Q: What does LAK ΔSCF on r2SCAN geometries give for an In atom (neighbours O at 2.09, 2.12, 2.13, 2.22, 2.41 and 2.56 Å; nearest metal Zn at 3.19 Å; 3.37 Å from the defect) at an O vacancy (charge +2; the missing O was bonded to 1 In, 1 Ga and 2 Zn; nearest metals Zn at 1.6 Å, In at 2.3 Å, Zn at 2.3 Å, Ga at 2.7 Å and In at 3.4 Å) in amorphous InGaZnO4 generated with a cooling rate of 270 K/ps (remark: not checked against measurements; a learned potential made the glass; without the cell's charged background, about 0.2 eV higher per unit of positive charge)?
A: The In 3d core-level shift (CLS) from the mean In binding energy in the pristine film is 0.59 eV.